Simulation summary

Ni<sub>2</sub>PtAg<sub>3</sub>Bi<sub>6</sub> [R-3, no. 148] (-1% biaxial strain in the (0001) plane) was studied in DFT-r2SCAN, where its calculated electronic band gap equals 0.00 eV.
T-yttrium niobate was studied in BEEF-vdW, where its formation enthalpy equals -3.27 eV per atom.
Ba<sub>3</sub>Lu<sub>2</sub>O<sub>7</sub> [I4/mmm, no. 139] (+2% biaxial strain in the (110) plane) was studied in SG4, where its D(E) averaged from about 0.4 eV below to about 0.4 eV above E<sub>F</sub> equals 0.985 states/eV per atom, its E(ε) − E(0) equals 6.829 meV atom⁻¹ and its avg. in-plane stress (+ = tension) equals 3.268 GPa.
Within PET-OMAD-S (machine-learned potential), TiRuNiAl [F-43m] (remark: without LO-TO splitting) is found to have an ω<sub>max</sub>(Γ) of 324 cm-1.
Within WC, Y2AlGaO4S2 [I4mm] is found to have a m<sub>e</sub>* of 0.29 m0.
Within DFT-HSE06, GeSi8C [R3m] (at 8 GPa) is found to have a calculated electronic band gap of 0.00 eV.
Within DFT-PBEsol, Cs<sub>2</sub>Ga<sub>2</sub>BiAsO [Cm, no. 8] is found to have a formation enthalpy of -0.75 eV per atom.
NaGaAs [C2/m] (at 1.5 GPa) was studied in DFT-HSE06, where its calculated electronic band gap equals 0.75 eV.
Within DFT-r2SCAN, NaLaOsH<sub>6</sub> [F-43m, no. 216] is found to have a m<sub>e</sub>* of 0.81 m0.
Within PET-OMat-S (machine-learned potential), Pb<sub>7</sub>SSe<sub>5</sub>Te [R3m, no. 160] is found to have a formation enthalpy of -0.54 eV per atom.
Within DFT-HSE06, CuAlTe2 [R-3m] is found to have a D(E) averaged from about 0.2 eV below to about 0.2 eV above E<sub>F</sub> of 0.324 states/eV per atom and a mean Fermi velocity ⟨v<sub>F</sub>⟩ of 5.796 10⁵ m/s.
Within r2SCAN+rVV10, TiPb<sub>2</sub>O<sub>6</sub> [P-31m, no. 162] is found to have a V/N of 12.2 Å3/atom.
HgZn<sub>3</sub>Se<sub>4</sub> [P-43m, no. 215] was studied in optB86b-vdW (remark: without LO-TO splitting), where its ω<sub>max</sub>(Γ) equals 205 cm-1.
Ba<sub>2</sub>Ga<sub>4</sub>Te<sub>5</sub>Se<sub>3</sub> [Pm, no. 6] was studied in DFT-PBEsol, where its m<sub>e</sub>* equals 0.27 m0.
Within DFT-r2SCAN, SrTiF6 [R-3m] (-2.25% biaxial strain in the (0001) plane) (remark: doubtful: two programs disagree under PBEsol) is found to have an ε(0) of 14.1.
Within DFT-PBEsol, HgZn<sub>7</sub>S<sub>7</sub>Se [P3m1, no. 156] is found to have a G<sub>Hill</sub> of 29.97 GPa, a Young's modulus (Voigt–Reuss–Hill average) of 79.12 GPa, an elastic stiffness c11 of 114.2 GPa, an elastic stiffness c12 of 55.12 GPa and an elastic stiffness c13 of 45.53 GPa.
SrMgAu2Al2 [P-3m1] was studied in DFT-PBEsol, where its elastic stiffness c33 equals 89.37 GPa, its elastic stiffness c44 equals 26.17 GPa, its ν<sub>H</sub> equals 0.277, its isotropic aggregate V<sub>P</sub> equals 3.992 km/s, its v<sub>t</sub> (polycrystal) equals 2.216 km/s and its Debye temperature from elastic wave velocities equals 265.2 K.
MgNbVO<sub>2</sub>F<sub>8</sub> [Cm, no. 8] was studied in SCAN, where its calculated minimum vertical band gap equals 3.148 eV.
Within SevenNet-l3i5+D3(BJ) (machine-learned potential), Ta2O5 [Pmmn] (+1.5% biaxial strain in the (001) plane) is found to have an E(ε) − E(0) of 10.47 meV atom⁻¹ and an avg. in-plane stress (+ = tension) of 7.709 GPa.
mercurous nitrite [P2<sub>1</sub>/c, no. 14] (at 1.5 GPa) was studied in PET-MAD-S 1.6+D3(BJ) (machine-learned potential) (remark: without LO-TO splitting), where its ω<sub>max</sub>(Γ) equals 1415 cm-1.
La<sub>2</sub>Pd<sub>2</sub>O<sub>5</sub> [P4<sub>2</sub>/m, no. 84] (+1.5% shear strain between [001] and [110]) was studied in DFT-PBEsol, where its E(ε) − E(0) equals 0.496 meV atom⁻¹ and its σ<sub>shear</sub> equals 0.772 GPa.
Within DFT-PBEsol, Mg<sub>2</sub>Zn<sub>2</sub>STe<sub>2</sub>Se [Pm, no. 6] is found to have a formation enthalpy of -0.78 eV per atom.
TiAl2 [Cmmm] (-1% biaxial strain in the (100) plane) was studied in EAM (force field), where its min. optical phonon freq. at Γ (imag. as negative) equals 198.3 cm-1.
Within DFT-r2SCAN, Zr<sub>3</sub>Mo [Imma, no. 74] is found to have a density ρ of 7.353 g/cm^3, an avg. NN distance r<sub>NN</sub> of 2.902 Å, a lattice parameter a of 7.046 Å, a length of lattice vector b of 7.121 Å, a unit-cell edge length c of 6.654 Å and an average distance from the Zr site to its first coordination shell of 3.163 Å.
Ca2Au2PAs [P3m1] (at 4 GPa) was studied in MS1 (remark: doubtful), where its V/N equals 20.7 Å3/atom.
Ta<sub>2</sub>GaC [R3m, no. 160] was studied in DFT-r2SCAN, where its V/N equals 14.1 Å3/atom.
Within mBEEF, SnGe [P6<sub>3</sub>mc, no. 186] (+1% uniaxial strain along [0001]) is found to have a V/N of 29.2 Å3/atom.
CaSr<sub>3</sub>S<sub>4</sub> [P4/mmm, no. 123] was studied in DFT-PBEsol, where its min. optical phonon freq. at Γ (imag. as negative) equals 62.85 cm-1, its average high-frequency dielectric constant equals 4.934, its mean long-wavelength refractive index equals 2.221 and its n<sub>e</sub> − n<sub>o</sub> equals 0.002.
Within DFT-PBEsol, Ge<sub>3</sub>C [P3m1, no. 156] is found to have an empirically estimated Vickers hardness of 7.440 GPa, an isotropic aggregate V<sub>P</sub> of 5.324 km/s, a v<sub>t</sub> (polycrystal) of 2.959 km/s and a Debye temperature from elastic wave velocities of 381.9 K.
Cu3TaS2Te2 [Cmm2] (at 2 GPa) was studied in DFT-HSE06, where its calculated electronic band gap equals 1.86 eV.
Within DFT-PBEsol, LuPtSi [Pnma, no. 62] is found to have a density ρ of 12.66 g/cm^3, an avg. NN distance r<sub>NN</sub> of 2.609 Å, a lattice parameter a of 6.770 Å, a length of lattice vector b of 4.212 Å, a unit-cell edge length c of 7.328 Å and a ⟨d<sub>NN</sub>⟩ (Lu site, 15-fold coordination) of 3.113 Å.
SnGeSe<sub>4</sub> [C2, no. 5] was studied in r2SCANh, where its calculated minimum vertical band gap equals 2.462 eV.